1. α-cristobalite SiO$_2$(101) surface with 4.9 single silanol groups per nm², O atom (in C2H7OSi; bonded to H and Si; accepting an H bond from O, donating an H bond to O) of the adsorbed product of the step O-SiMe2(NMe2)* + H2O → O-SiMe2(OH)* + HNMe2 (earlier: SiMe2(NMe2)2 binds at O-H and loses NMe2 as HNMe2), coverage 0.61 × 10¹⁴ cm⁻²: HSE06 ΔSCF on r2SCAN+rVV10 geometries (remark: its lab check passed, but had no case like this; the product may have lower forms) binding energy E$_b$ of the oxygen 1s level with respect to the vacuum level of the surface without adsorbates (calibrated to one measured line) 538.04 eV, O 1s chemical shift referenced to the substrate's own O 1s line 0.09 eV